crystal; system; theory; remark; result
a-Si3N4 carrying 4.3 F and 4.3 NH per square nanometre; "F atom (in F5W; bonded to W; one of 5 alike) of reacted WF6 (split into F5W (on N) and F (on Si)), coverage = 0.86/nm2"; r2SCAN+rVV10; "one small patch, and a learned potential made the glass; the surface is metastable, as it has a lower form; other products may be lower"; "F–W bond length 1.84 Å; vertical offset Δz from the highest non-H atom of the pre-adsorption surface 1.5 Å"
adsorbate-free W(110); "F atom (bonded to W, and to W of the surface; one of 3 alike) of intact adsorbed WF6, coverage = 0.88/nm2"; r2SCAN+rVV10; at best metastable, as a reacted form is lower; "F–W bond length 2.05 Å; F(adsorbate)-W(surface) bond distance 2.11 Å; vertical offset Δz from the highest non-H atom of the pre-adsorption surface 2.1 Å"